Q: What does DFT (PBE) give for tetragonal NbAlPb2O6 [P4/mmm]?
A: The theoretical lowest direct bandgap is 0.934 eV.

Task: estimate the DFT (PBEsol) result for tetragonal In2K2IClBr2 [P4mm].
Answer: theoretical lowest direct bandgap 2.623 eV

Q: What does HSE03 give for WSeTe [P-3m1]?
A: The theoretical lowest direct bandgap is 1.493 eV.

Q: What does GFN1-xTB (tight binding) give for wurtzite SiGe?
A: The theoretical lowest direct bandgap is 1.050 eV.

Task: estimate the rSCAN result for orthorhombic Li2SiO3 [Cmc21].
Answer: theoretical lowest direct bandgap 6.282 eV

Task: estimate the DFT (r2SCAN) result for monoclinic NbBiTe5 [Pm].
Answer: theoretical lowest direct bandgap 0.716 eV

Task: estimate the DFT (PBE) result for tetragonal Al3AsSb2 [I-4m2].
Answer: theoretical lowest direct bandgap 0.909 eV

Q: What does hybrid DFT (HSE06) give for monoclinic YScSi2O7 [C2]?
A: The theoretical lowest direct bandgap is 6.684 eV.

As measured, AlSb (F-43m) has a smallest direct gap of 2.3 eV (zincblende, 295 K, critical point E0, electroreflectance).
Q: What does PBE0 give for AlSb?
A: The theoretical lowest direct bandgap is 2.788 eV.

Q: What does DFT (PBEsol) give for trigonal Al2PAs [P3m1] (under biaxial strain of +1.5% in the (0001) plane)?
A: The theoretical lowest direct bandgap is 1.926 eV.

Q: What does HSE06@PBE give for cubic SnSiO4 [F-43m]?
A: The theoretical lowest direct bandgap is 4.695 eV.

Q: What does HSE06@PBE give for KAgTa2O6 [R32]?
A: The theoretical lowest direct bandgap is 4.030 eV.

Q: What does revPBE give for BaPbCu4O4 [I-4m2]?
A: The theoretical lowest direct bandgap is 1.619 eV.

Q: What does HSE06@PBE give for tetragonal LuNaO2 [I41/amd] (under biaxial strain of +2.25% in the (001) plane)?
A: The theoretical lowest direct bandgap is 5.700 eV.

When unstrained Ga0.5In0.5Sb (alloy, F-43m) is measured, the band gap is 0.34 eV.
Q: What does revTPSS give for CuPt-ordered GaInSb2 ((0001) in-plane biaxial strain of +2%, no out-of-plane cell relaxation) (remark: doubtful: the gap is so narrow that the bands may be crossed or inverted)?
A: The theoretical lowest direct bandgap is 0.054 eV.

Experimentally, unstrained SnS2 (CdI2 type, P-3m1) has a smallest direct gap of 2.88 eV (single crystal, forbidden direct transitions, optical absorption).
Q: What does HSE06@PBE give for tetragonal SnS2 [I-42d] (under biaxial strain of -3% in the (100) plane)?
A: The theoretical lowest direct bandgap is 2.524 eV.